First-principles data

## bare amorphous InGaZnO4, intact adsorbed TaCl5, coverage 0.86 per nm²
r2SCAN on r2SCAN+rVV10 geometries results
remark: one small patch, and a learned potential made the glass; partly dissociated, with a bond stretched by over 18%; a bond of the surface opens
adsorbate-induced VL shift vs. the surface before adsorption: 0.17 eV

## Si(100)-p(2×2) (clean, buckled dimers), adsorbed product of the step MoO2Cl2 → MoO2Cl* + Cl*, coverage 0.85 per nm²
r2SCAN on r2SCAN+rVV10 geometries results
remark: the product may have lower forms
adsorbate-induced VL shift vs. the surface before adsorption: 0.31 eV

## pristine β-Si$_{3}$N$_{4}$(0001), reacted EtSH (split into C2H5S (on N and Si) and H (on Si)), coverage 0.67 per nm²
r2SCAN on r2SCAN+rVV10 geometries results
remark: the surface is metastable, as it has a lower form; other products may be lower
adsorbate-induced VL shift vs. the surface before adsorption: -0.63 eV

## (101) surface of α-cristobalite SiO$_{2}$ with a single-silanol density of 4.9 nm⁻², reacted InMe2(OiPr) (turned into C5H14InO (with H from the slab, on O)), coverage 0.61 per nm²
r2SCAN on r2SCAN+rVV10 geometries results
remark: other products may be lower
adsorbate-induced VL shift vs. the surface before adsorption: -0.76 eV

## bare α-Al2O3(0001), reacted SiH4 (split into SiH3 (on Al and O) and H (on Al)), coverage 0.73 per nm²
r2SCAN on r2SCAN+rVV10 geometries results
remark: other products may be lower
adsorbate-induced VL shift vs. the surface before adsorption: 0.00 eV

## bare monoclinic-phase HfO$_{2}$ ($\bar{1}$11) substrate, intact adsorbed H2O, coverage 0.76 per nm²
r2SCAN on r2SCAN+rVV10 geometries results
remark: at best metastable, as a reacted form is lower
adsorbate-induced VL shift vs. the surface before adsorption: -0.21 eV

## bare monoclinic ZrO2(-111), adsorbed product of the step SiMe3(NMe2) → SiMe3* + NMe2*, coverage 0.75 per nm²
r2SCAN on r2SCAN+rVV10 geometries results
remark: the product may have lower forms
adsorbate-induced VL shift vs. the surface before adsorption: -0.58 eV

## hydroxylated anatase TiO$_{2}$(001) at a terminal OH coverage of 4.7 nm⁻², reacted BuNH2 (turned into C4H12N (with H from the slab, with no bond to the surface)), coverage 0.78 per nm²
r2SCAN on r2SCAN+rVV10 geometries results
remark: the real surface's full reconstruction is left out; other products may be lower
adsorbate-induced VL shift vs. the surface before adsorption: -1.13 eV